DFT results

rev-vdW-DF2 on r²SCAN+rVV10 geometries run on one S atom on suspended monolayer hexagonal BN with a hexavacancy of one ring (remark: barely checked against measurements) finished: adsorption energy at the most favorable site (isolated-atom reference, positive if exothermic) = 6.07 eV, deepest-site energy referenced to an adatom on the defect-free sheet = -5.09 eV
RPBE on rescaled r²SCAN geometries run on Cu (Fm-3m), pair of substitutional Ta and S atoms on the Cu sublattice, 108-site supercell, 5.06 Å apart, on lattice sites 5.05 Å apart, sharing 1 host neighbour (remark: the same calculation in r2SCAN missed its lab check on indium's pairs in Cu and Ag; the interaction reaches far, so further shells and periodic images may matter) finished: binding energy (positive for attraction) = 0.156 eV
HSE06+rVV10 on r²SCAN+rVV10 geometries run on one Sr atom on a free-standing 1H-MoTe₂ sheet with an O impurity on one Te site of the upper surface (remark: the same calculation in r2SCAN+rVV10 missed its lab check) finished: adsorption energy at the most stable site, relative to the isolated atom (positive = bound) = 3.35 eV, relative energy of the permeation transition state (reference: isolated atom) = 0.56 eV, energy of the lowest-energy site referenced to the adatom on the pristine sheet = -1.86 eV, energy at the top of the pass-through path measured from the adatom state on the pristine monolayer = 2.05 eV
PBEsol on rescaled r²SCAN geometries run on Ru (P6₃/mmc), interstitial C paired with interstitial O, 96-site supercell, 4.14 Å apart, sharing no host neighbours, C beside 6 Ru, O beside 4 Ru (remark: not checked against measurements; may not be converged with the cell's size) finished: binding energy (positive for attraction) = 0.021 eV
HSE06+rVV10 on r²SCAN+rVV10 geometries run on Cs adatom on a free-standing 1T-PtSe₂ monolayer with a nearest-neighbour Se divacancy across the layer, one vacancy in the top and one in the bottom face (remark: the same calculation in r2SCAN+rVV10 missed its lab check) finished: adsorption energy at the most stable site, relative to the isolated atom (positive = bound) = 3.51 eV, relative energy of the permeation transition state (reference: isolated atom) = -0.14 eV, energy of the lowest-energy site referenced to the adatom on the pristine sheet = -1.37 eV, energy at the top of the pass-through path measured from the adatom state on the pristine monolayer = 2.00 eV
RPBE-D3(0) on r²SCAN+rVV10 geometries run on one Se atom on free-standing graphene with a four-atom hole (one C and its three neighbours) (remark: barely checked against measurements; a lower site may be missing) finished: adsorption energy at the most favorable site (isolated-atom reference, positive if exothermic) = 2.89 eV
DFT-r2SCAN run on CuAl₂ (I4/mcm), Mn_Cu-N_i pair, θ phase structure, 96-site supercell (remark: not checked against measurements; the functionals find different magnetic states; may not be converged with the k-mesh) finished: E_bind for the most energetically favourable geometry found (positive if bound) = 0.028 eV
r²SCAN+rVV10 run on one Ca atom on substrate-free monolayer 1H-MoTe₂ with one vacant Mo site (remark: this method missed its lab check) finished: adsorption energy at the most stable site, relative to the isolated atom (positive = bound) = 5.16 eV, relative energy of the permeation transition state (reference: isolated atom) = -2.54 eV, energy at the most stable site relative to bulk Ca = -2.92 eV, formation energy of the pass-through transition state, referenced to bulk Ca = -0.30 eV, energy of the lowest-energy site referenced to the adatom on the pristine sheet = -3.77 eV, energy at the top of the pass-through path measured from the adatom state on the pristine monolayer = -1.15 eV
r²SCAN+rVV10 run on one Pb atom on free-standing graphene with a six-atom hole (one ring) whose 6 rim atoms each carry one F (remark: this method missed its lab check; a lower state that displaces an atom of the sheet isn't counted) finished: adsorption energy at the most stable site, relative to the isolated atom (positive = bound) = 0.52 eV, energy at the most stable site relative to bulk Pb = 2.58 eV, energy of the lowest-energy site referenced to the adatom on the pristine sheet = -0.05 eV
PBEsol on rescaled r²SCAN geometries run on Mo (Im-3m), Cl-O pair (Cl on Mo's site and interstitial O), 108-site supercell, 4.08 Å apart, sharing 1 host neighbour, O beside 5 Mo (remark: not checked against measurements; the interaction reaches far, so further shells and periodic images may matter) finished: binding energy (positive for attraction) = 0.352 eV
RPBE on r²SCAN+rVV10 geometries run on Sc adatom on a free-standing 1T-PtS₂ monolayer with a nearest-neighbour S divacancy across the layer, one vacancy in the top and one in the bottom face (remark: the same calculation in r2SCAN+rVV10 missed its lab check; the empty opening is metastable; a lower state that displaces an atom of the sheet isn't counted) finished: adsorption energy at the most stable site, relative to the isolated atom (positive = bound) = 5.96 eV, energy of the lowest-energy site referenced to the adatom on the pristine sheet = -2.32 eV
r²SCAN+rVV10 run on one Zr atom on a free-standing 1H-MoSe₂ sheet with a MoSe3 vacancy complex cut from the top side, three Se neighbours of the missing Mo being absent (remark: this method missed its lab check) finished: adsorption energy at the most stable site, relative to the isolated atom (positive = bound) = 7.99 eV, relative energy of the permeation transition state (reference: isolated atom) = -6.79 eV, energy at the most stable site relative to bulk Zr = -2.03 eV, formation energy of the pass-through transition state, referenced to bulk Zr = -0.83 eV, energy of the lowest-energy site referenced to the adatom on the pristine sheet = -5.61 eV, energy at the top of the pass-through path measured from the adatom state on the pristine monolayer = -4.41 eV
RPBE on r²SCAN+rVV10 geometries run on one Ca atom on free-standing monolayer 1H-WSe2 with a vacancy of one W and three of its Se neighbours (cut from the upper face) (remark: the same calculation in r2SCAN+rVV10 missed its lab check) finished: adsorption energy at the most stable site, relative to the isolated atom (positive = bound) = 3.41 eV, relative energy of the permeation transition state (reference: isolated atom) = -2.47 eV, energy of the lowest-energy site referenced to the adatom on the pristine sheet = -3.35 eV, energy at the top of the pass-through path measured from the adatom state on the pristine monolayer = -2.41 eV
RPBE on rescaled r²SCAN geometries run on RuAl (Pm-3m), C-H pair (interstitial C and interstitial H), CsCl type structure, 108-site supercell, 3.38 Å apart, sharing 1 host neighbour, C beside 2 Al and 4 Ru, H beside 2 Ru and 2 Al (remark: not checked against measurements) finished: binding energy (positive for attraction) = -0.018 eV
rev-vdW-DF2 on r²SCAN+rVV10 geometries run on one Ti atom on free-standing pristine monolayer WSe₂ in the 1H phase, under 2% biaxial tension (remark: the same calculation in r2SCAN+rVV10 missed its lab check; at its deepest site the atom has taken the place of one W, which it pushed off) finished: adsorption energy at the most stable site, relative to the isolated atom (positive = bound) = 3.14 eV
rev-vdW-DF2 on r²SCAN+rVV10 geometries run on single Nb atom on freestanding 1T-HfS₂ monolayer with one S vacancy in the top S layer (remark: the same calculation in r2SCAN+rVV10 missed its lab check) finished: adsorption energy at the most stable site, relative to the isolated atom (positive = bound) = 5.63 eV, relative energy of the permeation transition state (reference: isolated atom) = -3.24 eV, energy of the lowest-energy site referenced to the adatom on the pristine sheet = -0.37 eV, energy at the top of the pass-through path measured from the adatom state on the pristine monolayer = 2.03 eV
RPBE on rescaled r²SCAN geometries run on Ir (Fm-3m), Mn_Ir-N_i pair, 108-site supercell, 4.22 Å apart, sharing 1 host neighbour, N beside 4 Ir (remark: not checked against measurements; the functionals find different magnetic states) finished: binding energy (positive for attraction) = 0.071 eV
DFT-r2SCAN run on Rh (Fm-3m), pair formed by an off-center F_Rh substitutional defect and an interstitial C atom, 108-site supercell, 4.62 Å apart, sharing no host neighbours, C beside 6 Rh, F beside 3 Rh (remark: not checked against measurements; may include binding to the vacancy beside F) finished: binding energy (positive for attraction) = 0.053 eV
rev-vdW-DF2 on r²SCAN+rVV10 geometries run on one Br atom on free-standing monolayer H-phase MoS₂ with a single S → O substitution in the upper S layer (remark: barely checked against measurements) finished: adsorption energy at the most favorable site (isolated-atom reference, positive if exothermic) = 0.83 eV, energy relative to ½ Br₂, at its deepest site = 0.41 eV, deepest-site energy referenced to an adatom on the defect-free sheet = 0.00 eV
RPBE-D3(0) on r²SCAN+rVV10 geometries run on single O atom on free-standing 1H-MoS₂ (monolayer), two S vacancies, one per face, at the shortest possible distance (remark: barely checked against measurements) finished: adsorption energy at the most favorable site (isolated-atom reference, positive if exothermic) = 6.71 eV, energy relative to ½ O₂, at its deepest site = -3.83 eV, deepest-site energy referenced to an adatom on the defect-free sheet = -3.30 eV
PBEsol on rescaled r²SCAN geometries run on NiAl (Pm-3m), Cl-O pair (Cl on Ni's site and O off-centre on a vacant Ni site), CsCl type structure, 108-site supercell, 3.03 Å apart, on lattice sites 2.86 Å apart, sharing no host neighbours, O beside 4 Al and 1 Ni (remark: not checked against measurements; may include binding to the vacancy beside O; the interaction reaches far, so further shells and periodic images may matter) finished: binding energy (positive for attraction) = 0.457 eV
RPBE-D3(0) on r²SCAN+rVV10 geometries run on single O atom on free-standing 1H-WSe₂ (monolayer), two Se vacancies, one per face, at the shortest possible distance (remark: barely checked against measurements) finished: adsorption energy at the most favorable site (isolated-atom reference, positive if exothermic) = 6.66 eV, energy relative to ½ O₂, at its deepest site = -3.78 eV, deepest-site energy referenced to an adatom on the defect-free sheet = -4.17 eV
DFT-r2SCAN run on Co (Fm-3m), pair of Ti atoms, each substituting for Co,, 108-site supercell, 2.70 Å apart, on lattice sites 2.48 Å apart, sharing 4 host neighbours, parallel moments (remark: this method missed its lab check on indium's pairs in Cu and Ag; r2SCAN overstates cobalt's moment) finished: binding energy (positive for attraction) = -0.273 eV
HSE06-D3(BJ) on r²SCAN+rVV10 geometries run on one Si atom on free-standing graphene with a single C vacancy whose 3 rim atoms are replaced by N (remark: barely checked against measurements) finished: adsorption energy at the most favorable site (isolated-atom reference, positive if exothermic) = 6.74 eV, deepest-site energy referenced to an adatom on the defect-free sheet = -6.21 eV